Q: What does HSE06 on r²SCAN+rVV10 geometries give for tetragonal (P42/nmc) HfO2 with La on 12.5% of the cation sites and compensating vacancies on 3.12% of the O sites (clamped to the polar phase's (001) plane at -2% biaxial strain, in its own lowest orientation, one quasi-random Hf28La4O62 cell) (remark: not checked against measurements; the polar phase is strongly distorted; the tetragonal cell is distorted, and is tetragonal only on average)?
A: The ΔE$_{HOMO}$ relative to the polar Pca2_1 film, aligned at the anions is -0.13 eV and the E$_{CBM}$ − E$_{CBM}$(polar Pca21 film), aligned at the anions is -0.06 eV.

Task: estimate the HSE06 on r²SCAN+rVV10 geometries result for Be-doped polar orthorhombic ZrO$_2$ (Pca2₁) with Be on 3.12% of cation sites and charge-compensating vacancies on 1.56% of O sites (in-plane lattice fixed to the polar phase's (001) plane at -2% biaxial strain, most stable orientation of this phase, one Zr$_{31}$BeO$_{63}$ special quasirandom structure) (remark: not checked against measurements).
Answer: ΔE$_{HOMO}$ relative to the polar Pca2_1 film, aligned at the anions 0.07 eV and E$_{CBM}$ − E$_{CBM}$(polar Pca21 film), aligned at the anions -0.08 eV

Task: estimate the HSE06 on r²SCAN+rVV10 geometries result for antipolar orthorhombic (Pbca) Hf0.5Zr0.5O2 with Ca on 6.25% of the cation sites and compensating vacancies on 3.12% of the O sites (clamped to the polar phase's (001) plane at -2% biaxial strain, in its own lowest orientation, one quasi-random Hf15Zr15Ca2O62 cell) (remark: not checked against measurements).
Answer: ΔE$_{HOMO}$ relative to the polar Pca2_1 film, aligned at the anions -0.14 eV and E$_{CBM}$ − E$_{CBM}$(polar Pca21 film), aligned at the anions 0.03 eV

Q: What does HSE06 on r²SCAN+rVV10 geometries give for the P21/c monoclinic phase of ZrO$_2$ with Ca dopants at 6.25% of cation sites and charge-neutralizing O vacancies at 3.12% of sites (in-plane lattice fixed to the polar phase's (001) plane at +2% biaxial strain, most stable orientation of this phase, one Zr$_{30}$Ca$_2$O$_{62}$ special quasirandom structure) (remark: not checked against measurements; the polar phase is strongly distorted)?
A: The ΔE$_{HOMO}$ relative to the polar Pca2_1 film, aligned at the anions is -0.04 eV and the E$_{CBM}$ − E$_{CBM}$(polar Pca21 film), aligned at the anions is -0.36 eV.